Task: estimate the RPBE result for N solute at the bcc Mo Σ13 (510)[001] STGB (GB solute coverage = 1.32 atoms nm⁻²) (remark: the same calculation in r2SCAN missed its lab check).
Answer: segregation energy from its most stable site in bulk Mo (negative if bound) (most stable site) -1.79 eV